Calculated properties

Q: What does GGA-PBEsol give for TaVO5 in P2/m (+2% biaxial strain in the (001) plane)?
A: The E(ε) − E(0) is 1.732 meV atom⁻¹ and the ⟨σ∥⟩ (tension positive) is 1.114 GPa.